DFT results

ReSSe in C2/m, monoclinic; LDA; frequency of the lowest Γ-point optical mode (negative values denote imaginary frequencies) -196.4 cm⁻¹
Al7As2Sb5 in R3m, rhombohedral, uniaxial [11-20] strain of +2%, laterally clamped; PBEsol (remark: without LO-TO splitting); highest phonon wavenumber at q = 0 (without LO–TO splitting) 353 cm⁻¹
V4MoAl in P4/mmm, tetragonal; r²SCAN; V/N 13.9 Å^3/atom
Ga2NSb in Pmc2_1, orthorhombic, uniaxial strain ∥ [100]: +1.2%; HSE06; calculated band gap 0.00 eV
Sn4STe3 in R-3m, +1% uniaxial strain along [11-20]; PET-OMAD-S (machine-learned potential); V/N 29.0 Å^3/atom
Ca4SeS2Te in Pmmm, orthorhombic; r²SCAN (remark: doubtful); conduction-band effective mass 0.38 mₑ
TiSi3C4 in Amm2, orthorhombic, uniaxial strain ∥ [010]: +0.75%; DD-r2SCANH; calculated direct band gap 2.524 eV
HfTe in Pnma, orthorhombic; r²SCAN; density of states N(E) averaged over approximately EF ± 0.4 eV 0.368 states/eV per atom; maximum phonon frequency at Γ (simulation cell) 175.0 cm⁻¹
Sr2LuSbO6 in C2/m; SevenNet-0 (machine-learned potential); polycrystalline shear modulus in the Voigt-Reuss-Hill approximation 69.43 GPa; polycrystalline Young's modulus (Hill) 178.5 GPa; Hill-averaged Poisson ratio 0.285; longitudinal wave speed cL in a polycrystal 5.867 km/s; polycrystalline shear wave velocity 3.217 km/s; ΘD (elastic) 442.4 K
Y3ScGe4 in Cm, monoclinic; r²SCAN; V/N 21.9 Å^3/atom
GaAlNAs in Pmn2_1, orthorhombic; PBEsol; calculated density 4.800 g/cm³; mean nearest-neighbour distance 2.048 Å; a-axis length 3.519 Å; b 6.359 Å; cell length c 5.740 Å; mean distance between the arsenic site and the 4 closest atoms 2.402 Å
KAg3ZrSe4 in P-43m, cubic, uniaxial strain ∥ [110]: -0.8%; HISS; V/N 30.7 Å^3/atom
SrLaAgSn in F-43m, cubic; AM05; density of states N(E) averaged over approximately EF ± 0.2 eV 0.510 states/eV per atom; ⟨vF⟩ 3.269 10⁵ m/s
AgZn3InS5 in P1, triclinic, P = 3 GPa; r²SCAN; frequency of the lowest Γ-point optical mode (negative values denote imaginary frequencies) 41.87 cm⁻¹; orientationally averaged electronic relative permittivity εr,∞ 5.801; orientationally averaged refractive index in the long-wavelength limit 2.409; vs experiment: AgZn3InS5 (phase not stated) at ambient pressure: refractive index = 2.43 (at 639 nm, along c, 298 K)
Cd2HgSe2Te in Cm, monoclinic; r²SCAN; V/N 31.0 Å^3/atom
CaCoMnGe2 in I-4m2, tetragonal; PET-OMat-S (machine-learned potential); elastic stiffness coefficient c44 49.59 GPa; Hill-averaged Poisson ratio 0.278; longitudinal wave speed cL in a polycrystal 5.006 km/s; polycrystalline shear wave velocity 2.774 km/s; ΘD (elastic) 357.3 K
Ga5P2AsSb2 in R3m, rhombohedral; r2SCANh; calculated direct band gap 0.360 eV
PbSiGe2 in C2/m, monoclinic, fixed SnSiGe2 cell; r²SCAN; frequency of the lowest Γ-point optical mode (negative values denote imaginary frequencies) 29.67 cm⁻¹
Ru2Ni in P-3m1, trigonal, +1.6% equibiaxial strain in (0001); HISS; density of states N(E) averaged over approximately EF ± 0.2 eV 0.902 states/eV per atom; ⟨vF⟩ 5.311 10⁵ m/s
InGa2Te2Se in Cm, +3% biaxial strain in the (001) plane; LDA; calculated band gap 0.68 eV
Ba2CaTaS6 in C2/m, monoclinic; HSE06; calculated band gap 0.00 eV
Cd2OS in P3m1, at 1 GPa; r²SCAN; a-axis length 3.841 Å; cell length c 6.332 Å; calculated density 5.602 g/cm³; mean nearest-neighbour distance 2.276 Å
Ca6ZrS8 in Fm-3m, cubic; MS-B86bl; mh* (harmonic average over directions) 0.753 mₑ
YPdAlSi2 in I-4m2, tetragonal; SevenNet-0 (machine-learned potential) (remark: without LO-TO splitting); highest phonon wavenumber at q = 0 (without LO–TO splitting) 436 cm⁻¹
IrCoSi2 in Pmn21; PET-OMat-S (machine-learned potential); heat of formation -0.59 eV per atom
PbTl2Se2O8 in R-3m, rhombohedral; PBEsol (remark: without LO-TO splitting); highest phonon wavenumber at q = 0 (without LO–TO splitting) 842 cm⁻¹
Cs2PoBrCl5 in I4mm, +1% biaxial strain in the (100) plane; r²SCAN; frequency of the lowest Γ-point optical mode (negative values denote imaginary frequencies) 30.58 cm⁻¹; orientationally averaged electronic relative permittivity εr,∞ 3.067; orientationally averaged refractive index in the long-wavelength limit 1.751
WRuNi2 in I-4m2; PET-OMat-S (machine-learned potential); polycrystalline shear modulus in the Voigt-Reuss-Hill approximation 100.7 GPa; polycrystalline Young's modulus (Hill) 266.1 GPa; elastic stiffness coefficient c11 315.4 GPa; elastic stiffness coefficient c12 200.3 GPa; elastic stiffness coefficient c13 206.8 GPa; elastic stiffness coefficient c33 375.1 GPa
YCuOS in P4/nmm, tetragonal, P = 5 GPa; PBEsol; frequency of the lowest Γ-point optical mode (negative values denote imaginary frequencies) 74.58 cm⁻¹
MgPt2Ga in I4/mmm, tetragonal; PBEsol; ρ(300 K) 5.3 uOhm cm
W2MoSi in P4_2/mmc, tetragonal; PET-OMAD-S (machine-learned potential); frequency of the lowest Γ-point optical mode (negative values denote imaginary frequencies) 110.6 cm⁻¹
La2Rh4NiPdB2 in I4/mmm, tetragonal, uniaxial strain ∥ [001]: -3%; r2SCAN+rVV10+SOC; density of states N(E) averaged over approximately EF ± 0.2 eV 0.130 states/eV per atom; energy difference ΔE with respect to the unstrained lattice 10.10 meV atom⁻¹; axial stress under uniaxial loading (tensile positive) -7.272 GPa